Neutral antisite Cd on the Te sublattice (Cd$_\text{Te}$) (site 1 of 6) in monoclinic Cd$_{3}$Hg$_{2}$ZnTe$_{6}$ [Pm] (24-atom cell, μ$_{i}$ = μ$_{i}$(pure element)) was studied in r2SCAN, where its defect formation energy equals 2.26 eV.

Ga substituting for Se (Ga$_\text{Se}$) in monoclinic YSeO$_{3}$F [P2$_{1}$/c] (1/4 substitution) was studied in HSE12, where its calculated largest energy gap near the Fermi level equals 4.128 eV, its calculated energy gap between occupied and unoccupied states equals 2.003 eV, its net spin magnetic moment per cell equals 1 μ_B and its largest local magnetic moment (spin contribution) equals 0.289 μ_B.

Within PBEsol, tetragonal Ru$_{4}$Au$_{5}$ [I4/mmm] is found to have an average volume per atom of 15.4 Å^3/atom.

Within PBEsol, neutral antisite As on the Sb sublattice (As$_\text{Sb}$) in trigonal K$_{2}$Hg$_{2}$AsSb [P3m1] (24 atoms/cell) is found to have a mean outward NN displacement Δr around the defect of -0.121 Å and a largest atomic shift in the host crystal of 0.145 Å.

The (110) surface of Rb3CrH6 [Fm-3m] (9.3 Å film) was studied in HISS, where its largest local magnetic moment (spin contribution) equals 2.461 μ_B.

Within SCAN+rVV10, Se substituting for S (Se$_\text{S}$) (site 1 of 3) in a sheet of In$_{2}$Ga$_{2}$S$_{3}$Te$_{3}$ (1/6 substitution) (remark: doubtful: it includes the strain energy of another functional's geometry) is found to have a ΔE$_{sub}$ of 0.21 eV.

orthorhombic Ni$_{3}$Pt$_{3}$Al$_{2}$ [Fmmm] was studied in PET-OMat-S (machine-learned potential), where its bulk modulus B$_{0}$ equals 197 GPa.

A neutral Si interstitial (Si$_\text{i}$) in monoclinic ZrPtSi$_{2}$ [P2$_{1}$/m] (32-atom cell, μ$_{i}$ = μ$_{i}$(pure element)) was studied in vdW-DF2 (remark: doubtful: it includes the strain energy of another functional's geometry), where its defect formation energy equals 4.89 eV.

Within HSE06, Si substituting for B (Si$_\text{B}$) in rhombohedral BaB$_{2}$VO$_{6}$ [R-3] (1/8 substitution) (remark: doubtful) is found to have a calculated largest energy gap near the Fermi level of 1.512 eV.

Within r2SCAN+D3(BJ)-ATM, the (100) facet of tetragonal Rb$_{2}$CdF$_{2}$Cl$_{2}$ [I4/mmm] (thickness t = 4.6 Å) is found to have an E$_{surf}$ of 0.36 J m-2.

A neutral Co-on-Zr antisite (site 1 of 2) in HfZr3Co4 [Pmmm] (32-atom cell) was studied in r2SCAN+rVV10, where its DOS within ~0.4 eV of E$_{F}$ equals 0.505 states/eV per atom, its spin polarization ratio near the Fermi energy equals 55.54 %, its net spin magnetic moment per cell equals 17.61 μ_B and its largest local magnetic moment (spin contribution) equals 2.140 μ_B.

Within vdW-DF2, Ce substituting for La in LaRu4B4 [P42/n] (1 in 4) is found to have a DOS within ~0.4 eV of E$_{F}$ of 0.707 states/eV per atom.